Simulation summary

Q: What does GGA-PBEsol give for a (10-11) slab of pentaniobium trisilicide in P6_3/mcm?
A: The γ_surf is 2.53 J/m2.

Task: estimate the RPBE result for magnesium germanium diarsenide in I-42d.
Answer: RPBE adsorption energy of C 3.48 eV

Q: What does HSE06 give for SrAl2O4 in P21?
A: The HSE06 Fermi surface complexity factor for electrons is 1, the effective mass m* of electrons along the axis of smallest mass from the HSE06 hybrid functional is 0.43 m_e, the HSE06 conduction-band effective mass in the heavy-mass direction is 0.45 m_e, the minimum vertical separation between the two lowest conduction bands near the CBM (HSE06) is 2.03 eV, the assured n-type complexity factor calculated with the HSE06 hybrid functional is 1 and the assured m*_DOS,e (HSE06) is 0.43 m_e.

Task: estimate the r²SCANh result for Sr8Hf7GeN16 in C2/m (no spin).
Answer: theoretical band-gap energy 1.34 eV

Task: estimate the HSE06 result for In7TiV8O32 in C2/m.
Answer: heat of formation -2.20 eV atom⁻¹

Q: What does r²SCAN give for Ba-122 in I4/mmm?
A: The maximum on-site magnetic moment is 2.91 Bohr magnetons, the net magnetization is 0.00 T, the absolute spin polarisation at the Fermi level is 0.00 % and the lowest energy among non-FM spin configurations, referenced to FM is -279 meV per magnetic atom.
In the lab, it shows an ordered moment of 0.87 μB (for Fe).

Task: estimate the r²SCAN result for ZrCoSi3 in Cmmm.
Answer: mass density 5.24 g/cm³, E_compound − E_competing phases 17 meV/atom, E_coh 5.50 eV atom⁻¹ and total density of states (TDOS) at E_F 0.30 per eV per atom

Q: What does r²SCAN give for ThRhSi3 in I4mm?
A: The magnetic moment per atom is 0.00 μ_B/atom.

Q: What does r²SCAN give for the (1-10) surface of Ba24Zr5MoO36 in P-3?
A: The γ_surf is 0.64 J/m2.

Q: What does HSE06 give for Zn2GeSe4 in I-42m?
A: The magnetic moment per atom is 0.00 μ_B/atom.

Task: estimate the GGA-PBEsol result for YHfSn in P4/nmm.
Answer: volume per atom 24.9 Å^3/atom

Task: estimate the r²SCAN+rVV10 result for a (11-1) slab of ordered MgSiAs0.5P1.5 in C2.
Answer: electron affinity χ from a semilocal functional 4.07 eV and ionization potential (semilocal DFT) 5.57 eV

Q: What does r²SCAN give for BaMg3Sn9 in C2/m?
A: The volume per atom is 27.5 Å^3/atom.

Task: estimate the r²SCAN result for Ca2MgTeO6 in C2/m.
Answer: mass density 4.65 g/cm³, E_compound − E_competing phases 19 meV/atom and E_coh 5.05 eV atom⁻¹

Q: What does HSE06 give for Ba2LaBiO6 in C2/m?
A: The theoretical band-gap energy is 3.54 eV.
In experiments on it, the optical gap is 1.77 eV (monoclinic double perovskite, powder, diffuse reflectance).

Task: estimate the the study of adsorption in HSE06 (starting from r²SCAN's structures) result for the (100) surface of Ca4As2Se in I-42d (remark: at this coverage).
Answer: hydrogen adsorption energy calculated with the HSE06 hybrid functional 0.94 eV

Task: estimate the r²SCAN+rVV10 result for Cu2CdSiTe3Se in Cm.
Answer: shear modulus 24 GPa and modulus of elasticity in tension 63 GPa

Task: estimate the r²SCAN result for Cu2GeTe2Se in Cc.
Answer: mass density 5.90 g/cm³, E_compound − E_competing phases 38 meV/atom and E_coh 3.27 eV atom⁻¹

Q: What does r²SCAN give for La2Cu2O5 in Pbam?
A: The maximum on-site magnetic moment is 0.51 Bohr magnetons, the net magnetization is 0.00 T and the lowest energy among non-FM spin configurations, referenced to FM is -92 meV per magnetic atom.

Task: estimate the a search for surface states (r²SCAN+rVV10) result for CdIn2GeN4 in Pmn2_1 (remark: may differ on a face or cut of like energy).
Answer: theoretical total extent of surface states into the band gap 0.33 eV, theoretical extension of filled surface states into the gap from the valence band edge 0.33 eV and theoretical extension of empty surface states into the gap from the conduction band edge 0.00 eV

Q: What does r²SCAN+rVV10 give for Mg8Zn3SnTe12 in P1?
A: The theoretical band-gap energy is 1.57 eV.

Task: estimate the r²SCAN result for Ca7FeRu16O48 in P-31m (remark: the magnetic order is undecided).
Answer: maximum on-site magnetic moment 3.78 Bohr magnetons, net magnetization 0.05 T and lowest energy among non-FM spin configurations, referenced to FM -134 meV per magnetic atom

Q: What does band alignment in G0W0 (on r²SCAN's bands) give for a (102) slab of AgZn2AlTe4 in I-4?
A: The ionization energy (G0W0) is 6.13 eV and the E_vac − E_CBM (G0W0, most stable face) is 3.99 eV.

Q: What does r²SCAN give for a (011) slab of triclinic Cu4O(AsO4)2?
A: The γ_surf is 0.44 J/m2.

Task: estimate the the study of a defect (r²SCAN, against HSE06's band edges) result for F at an interstitial site in BeGeN2 in Pna2_1.
Answer: formation energy of the defect with the Fermi level at mid-gap, under growth conditions that favour it 5.74 eV and midgap interstitial formation energy E_form relative to the elemental phase 1.25 eV

Task: estimate the r²SCAN+rVV10 result for Fe4Ni in Fmmm.
Answer: magnetic moment per atom 2.28 μ_B/atom
In experiments on Fe0.8Ni0.2 (alloy), the saturation moment per atom is 2.22 μB.

Q: What does r²SCAN give for La5Si3O13 in P6_3/m?
A: The Wulff shape elongation is 1.47, the ECS flatness is 1, the percentage area of the main crystallographic form in the equilibrium habit is 67 %, the ⟨γ⟩_Wulff is 0.61 J/m2, the formation energy of a 5 nm nanoparticle is -3.425 eV atom⁻¹ and the particle sphericity from the Wulff construction is 0.897.

Q: What does GW (G0W0 from r²SCAN) give for Dy2O3 in Ia-3 (remark: 4f levels left out)?
A: The theoretical band-gap energy is 6.06 eV.
As measured, it has a band gap of 5.0 eV.

Q: What does r²SCAN give for Sc3Au2In3 in P-62m?
A: The theoretical band-gap energy is 0.00 eV.

Task: estimate the a learned potential, in random cells that it relaxed and DFT didn't result for Ti8C3N2 in C2/m (pair: C N).
Answer: MLFF-predicted energy of ordering for MLFF-relaxed structures not relaxed in DFT 3 meV/atom

Task: estimate the r²SCAN result for a (201) slab of La2Pt3GaSi4 in P-4m2.
Answer: γ_surf 1.36 J/m2

Q: What does r²SCAN+U give for a (011) slab of Gd2W2O9 in P2_1/c?
A: The γ_surf is 0.97 J/m2.